First-principles data

HSE06 run on diamond cubic Si [Fd-3m], Rh on Si's site, charge 0, spin 1/2, about C3v symmetry, nucleus: Si with 4 Si at 2.35 to 2.36 Å, 5.88 Å from the atom with the most spin, mean of 3 alike (remark: sensitive to the k-mesh; the isotropic part lacks core polarization) finished: ²⁹Si principal hyperfine coupling constant (smallest in magnitude) = -5.77 MHz, median-magnitude eigenvalue of A(²⁹Si) = -5.89 MHz, largest-magnitude principal component of A(²⁹Si) = -9.76 MHz